{"compound": "IrNiSi2", "space_group": "Pmn21", "method": "WC", "average DOS within approximately ±0.2 eV of the Fermi level [states/eV per atom]": 0.171}
{"compound": "Au", "space_group": "Fm-3m", "method": "PBEsol", "average DOS within approximately ±0.2 eV of the Fermi level [states/eV per atom]": 0.283, "mean carrier speed at the Fermi energy [10⁵ m/s]": 13.39, "Hill-averaged shear modulus GH [GPa]": 24.31, "polycrystalline Young's modulus (Hill) [GPa]": 69.73, "second-order elastic constant C11 [GPa]": 194.6, "second-order elastic constant C12 [GPa]": 167.4, "experimental value": "shear modulus = 27 GPa (approximate value), Young's modulus = 78 GPa (isotropic), C11 = 192.3 GPa (fcc, 300 K), C12 = 157 GPa (fcc)"}
{"compound": "Mo5RuAl2", "space_group": "P-4m2", "system": "-1.6% biaxial strain in the (110) plane", "method": "PBEsol", "remark": "doubtful", "average DOS within approximately ±0.2 eV of the Fermi level [states/eV per atom]": 0.579}
{"compound": "ordered Ba0.5Sr0.5NbO3", "space_group": "Fm-3m", "system": "-1.5% biaxial strain in the (001) plane", "method": "PBE", "average DOS within approximately ±0.2 eV of the Fermi level [states/eV per atom]": 0.242, "strain energy [meV/atom]": 7.917, "mean in-plane stress (negative in compression) [GPa]": -6.133}
{"compound": "NiAl2", "space_group": "P-3m1", "method": "PBE", "average DOS within approximately ±0.2 eV of the Fermi level [states/eV per atom]": 0.417}
{"compound": "tetragonal tungsten disilicide", "method": "optB88-vdW", "average DOS within approximately ±0.2 eV of the Fermi level [states/eV per atom]": 0.087, "E − E(P6222) [meV/atom]": -68.68}
{"compound": "TaNb2C3", "space_group": "Amm2", "method": "r2SCAN", "average DOS within approximately ±0.2 eV of the Fermi level [states/eV per atom]": 0.771}
{"compound": "W3Ta3PtAg", "space_group": "Pmmm", "method": "r2SCAN", "average DOS within approximately ±0.2 eV of the Fermi level [states/eV per atom]": 0.770, "Hill-averaged shear modulus GH [GPa]": 77.21, "polycrystalline Young's modulus (Hill) [GPa]": 210.1, "VRH Poisson's ratio": 0.360, "polycrystalline longitudinal elastic wave velocity vl [km/s]": 4.499, "shear sound speed (polycrystalline) [km/s]": 2.102}
{"compound": "ScZrCo2In", "space_group": "Cmmm", "system": "at 5 GPa", "method": "PBE", "average DOS within approximately ±0.2 eV of the Fermi level [states/eV per atom]": 1.030}
{"compound": "Ru2CoNiAl4", "space_group": "R-3m", "system": "+1.2% uniaxial strain along [0001]", "method": "PBE", "average DOS within approximately ±0.2 eV of the Fermi level [states/eV per atom]": 0.219, "strain energy [meV/atom]": 1.622, "stress along the uniaxial loading direction (positive for tension) [GPa]": 3.423}
{"compound": "Ni2CuAl3", "space_group": "P4mm", "system": "+0.8% uniaxial strain along [001]", "method": "PBEsol", "average DOS within approximately ±0.2 eV of the Fermi level [states/eV per atom]": 0.350, "strain energy [meV/atom]": 0.329, "stress along the uniaxial loading direction (positive for tension) [GPa]": 1.167}
{"compound": "InSbSe3", "space_group": "R3m", "system": "at 8 GPa", "method": "r2SCAN", "average DOS within approximately ±0.2 eV of the Fermi level [states/eV per atom]": 0.328}
{"compound": "NiCuAl", "space_group": "I4mm", "method": "PBEsol", "average DOS within approximately ±0.2 eV of the Fermi level [states/eV per atom]": 0.436, "mean carrier speed at the Fermi energy [10⁵ m/s]": 6.743, "Drude plasma energy ħω_p averaged over directions [eV]": 6.907, "in-plane Drude plasma frequency [eV]": 6.886, "Drude plasma frequency for light polarized along c [eV]": 6.947, "orientationally averaged ρλ figure of merit [10⁻¹⁶ Ω m²]": 7.366}
{"compound": "TiMoS4", "space_group": "P2/m", "system": "+3% biaxial strain in the (001) plane, other dimensions held", "method": "LDA", "average DOS within approximately ±0.2 eV of the Fermi level [states/eV per atom]": 0.613, "strain energy [meV/atom]": 19.78, "mean in-plane stress (negative in compression) [GPa]": 5.499}
{"compound": "chromium monocarbide", "space_group": "P-6m2", "system": "on the lattice of WC", "method": "r2SCAN", "average DOS within approximately ±0.2 eV of the Fermi level [states/eV per atom]": 0.435, "mean carrier speed at the Fermi energy [10⁵ m/s]": 3.537, "electron spin polarization in an energy window around EF [%]": -15.09, "highest spin magnetic moment among all atomic sites [Bohr magnetons]": 1.937}
{"compound": "Co3Cu2", "space_group": "P-3m1", "system": "+3.6% uniaxial strain along [0001]", "method": "PBEsol", "average DOS within approximately ±0.2 eV of the Fermi level [states/eV per atom]": 0.715, "electron spin polarization in an energy window around EF [%]": -52.64, "highest spin magnetic moment among all atomic sites [Bohr magnetons]": 1.572, "stress along the uniaxial loading direction (positive for tension) [GPa]": 10.24}
{"compound": "TaRuRhCo", "space_group": "Pmmm", "system": "at 7.5 GPa", "method": "WC", "average DOS within approximately ±0.2 eV of the Fermi level [states/eV per atom]": 0.911, "mean carrier speed at the Fermi energy [10⁵ m/s]": 3.833}
{"compound": "FeCo4", "space_group": "C2/m", "method": "optB88-vdW", "average DOS within approximately ±0.2 eV of the Fermi level [states/eV per atom]": 1.023, "electron spin polarization in an energy window around EF [%]": -61.86, "highest spin magnetic moment among all atomic sites [Bohr magnetons]": 2.534}
{"compound": "NaIn3", "space_group": "Pm-3m", "method": "vdW-DF-cx", "remark": "doubtful", "average DOS within approximately ±0.2 eV of the Fermi level [states/eV per atom]": 0.504, "mean carrier speed at the Fermi energy [10⁵ m/s]": 10.03}
{"compound": "IrCuAl6", "space_group": "P-6m2", "system": "at 7.5 GPa", "method": "BLYP", "average DOS within approximately ±0.2 eV of the Fermi level [states/eV per atom]": 0.313}
{"compound": "Ba2AsTaO6", "space_group": "P4/mmm", "system": "on the lattice of Ba2SbTaO6", "method": "PBEsol", "average DOS within approximately ±0.2 eV of the Fermi level [states/eV per atom]": 0.048}
{"compound": "TaNbCr2Al2C2", "space_group": "P3m1", "method": "LDA", "average DOS within approximately ±0.2 eV of the Fermi level [states/eV per atom]": 0.522}
{"compound": "Al2B2N3Sb", "space_group": "Amm2", "system": "at 2 GPa", "method": "r²SCAN+rVV10", "average DOS within approximately ±0.2 eV of the Fermi level [states/eV per atom]": 0.154}
{"compound": "In2HfZrSi2", "space_group": "P-3m1", "system": "at 2 GPa", "method": "PBE", "average DOS within approximately ±0.2 eV of the Fermi level [states/eV per atom]": 0.717}